Computed values

Crystal, Space group, System, Method, Result
B4P3Sb, Amm2, +1.5% uniaxial strain along [001], GGA-PBEsol, E(ε) − E(0) 2.327 meV/atom; tension-positive uniaxial stress 3.902 GPa
LaY3Pd4O10, #6, under biaxial strain of +2.4% in the (001) plane, r²SCAN, E(ε) − E(0) 10.01 meV/atom; average of the two in-plane principal stresses (tension taken as positive) 4.924 GPa
AlB2N3, #119, under biaxial strain of +2.25% in the (110) plane, LAK, E(ε) − E(0) 13.07 meV/atom; average of the two in-plane principal stresses (tension taken as positive) 12.98 GPa
KTlTeSe4, #8, under biaxial strain of +2.4% in the (001) plane, GGA-PBEsol, E(ε) − E(0) 3.722 meV/atom; average of the two in-plane principal stresses (tension taken as positive) 0.819 GPa